Compound	Symmetry	Method	Valence spin splitting [meV]	Valence spin splitting coefficient α [eV Å]	Conduction spin splitting [meV]	Conduction spin splitting coefficient α [eV Å]
Ag3BS3	C2/c	r2SCAN + SOC	0.00	0.00	0.00	0.00